First-principles data

At the PBE+D3(BJ) level, Bi substituting for Sn (next to 1 S and 5 Se) in TiSn2SSe5 (space group Cm) (1 in 6) shows a substitutional energy of 0.54 eV. According to DFT (PBE), Ga_Al in chromium aluminum boride Cr2AlB2 (space group Cmmm) (ε_biaxial = +1%, strain plane (100) in the ordered-cell basis, doping level 1/5) (remark: doubtful: it includes the strain energy of another functional's geometry) has a substitutional energy of 0.82 eV. At the DFT (PBEsol) level, Ru_Co in cobalt zirconium silicide Co2ZrSi2 (space group I4/mmm) (sublattice concentration 1/10) shows a substitutional energy of 0.34 eV. At the PBE+D3(BJ) level, I substituting for Se in beta-InSe (space group P63/mmc) (1 in 16) (remark: doubtful) shows a substitutional energy of 0.72 eV.